Q: What does PBE give for trigonal Cu₂InO₄Sc (P-3m1) (-1% [1-100] uniaxial strain) (remark: doubtful)?
A: The directionally averaged hole effective mass (harmonic mean) is 1.419 m₀.

Q: What does PBE+D3(BJ) give for hexagonal Ga₂SSe (P-6m2)?
A: The directionally averaged hole effective mass (harmonic mean) is 0.296 m₀.

Task: estimate the TPSS result for tetragonal MgO₂Zn (P4/mmm).
Answer: directionally averaged hole effective mass (harmonic mean) 0.750 m₀

Task: estimate the PBE result for a 2D slab of SSb₄Se₅.
Answer: directionally averaged hole effective mass (harmonic mean) 1.854 m₀

Q: What does PBEsol give for LuScTa2O8 (P2) (-1.5% biaxial strain in the (001) plane) (remark: doubtful)?
A: The directionally averaged hole effective mass (harmonic mean) is 2.634 m₀.

Task: estimate the mBJ result for SnSi3O8 (Imm2).
Answer: directionally averaged hole effective mass (harmonic mean) 1.614 m₀

Q: What does PBEsol+D3 give for trigonal MgTe₃Zn₂ (P3m1)?
A: The directionally averaged hole effective mass (harmonic mean) is 0.234 m₀.

Task: estimate the PBE result for monoclinic GeO₄Si (C2) (under biaxial strain of -3.6% in the (001) plane, other dimensions fixed) (remark: doubtful).
Answer: directionally averaged hole effective mass (harmonic mean) 3.591 m₀

Q: What does GLLB-SC give for orthorhombic As₂Ga₃InP₂ (Pmm2)?
A: The directionally averaged hole effective mass (harmonic mean) is 0.167 m₀.

Task: estimate the r2SCAN result for In4GaAlAs6 (Cm).
Answer: directionally averaged hole effective mass (harmonic mean) 0.083 m₀

Q: What does PBE+D3 give for defect chalcopyrite CdGa₂Se₄ (-0.75% equibiaxial strain in (110))?
A: The directionally averaged hole effective mass (harmonic mean) is 0.324 m₀.

Task: estimate the PBE result for orthorhombic Ba₃O₉SnTi₂ (Cmmm) (-3% equibiaxial strain in (001)) (remark: doubtful).
Answer: directionally averaged hole effective mass (harmonic mean) 1.141 m₀ and E_strain 26.06 meV/atom

Task: estimate the PBE+D3 result for orthorhombic Ge₂O₈SiSn (Immm) (+3% [001] uniaxial strain).
Answer: directionally averaged hole effective mass (harmonic mean) 1.441 m₀

Task: estimate the mBJ result for tetragonal Cd₂HfO₆Pb (I4/m).
Answer: directionally averaged hole effective mass (harmonic mean) 3.172 m₀

Q: What does PBEsol give for monoclinic BiClMnS₂ (C2/m) (+3% equibiaxial strain in (001))?
A: The directionally averaged hole effective mass (harmonic mean) is 0.525 m₀, the largest local magnetic moment (spin contribution) is 4.262 Bohr magnetons, the E_strain is 9.658 meV/atom and the average in-plane stress (tensile positive) is 2.447 GPa.

Q: What does PBE give for Sr2HfTiO6 (Pmm2) (+2% uniaxial strain along [010], other dimensions held)?
A: The directionally averaged hole effective mass (harmonic mean) is 1.676 m₀.

Q: What does PBE+D3(BJ) give for monoclinic CF₃RbSe (P2₁/c) (remark: doubtful)?
A: The directionally averaged hole effective mass (harmonic mean) is 4.829 m₀.

Task: estimate the PBEsol result for monoclinic NbO₅Ta (P2/m) (-0.5% equibiaxial strain in (010)).
Answer: directionally averaged hole effective mass (harmonic mean) 1.751 m₀, E_strain 1.094 meV/atom and average in-plane stress (tensile positive) -2.478 GPa

Task: estimate the LDA result for trigonal AlGaInP₃ (P3m1).
Answer: directionally averaged hole effective mass (harmonic mean) 0.227 m₀

Q: What does revPBE+D3(BJ) give for SiO2 (C2)?
A: The directionally averaged hole effective mass (harmonic mean) is 4.561 m₀.

Q: What does r²SCAN+rVV10 give for AlB7As8 (Imm2)?
A: The directionally averaged hole effective mass (harmonic mean) is 0.673 m₀.

Task: estimate the vdW-DF result for orthorhombic NbO₆Pb₂Sc (Amm2).
Answer: directionally averaged hole effective mass (harmonic mean) 0.613 m₀

Task: estimate the WC result for Sn2ZrTiO6 (P4mm).
Answer: directionally averaged hole effective mass (harmonic mean) 0.449 m₀

Task: estimate the PBE result for KCuZrS3 (Cmcm) (+2% biaxial strain in the (100) plane, other dimensions held) (remark: doubtful).
Answer: directionally averaged hole effective mass (harmonic mean) 0.559 m₀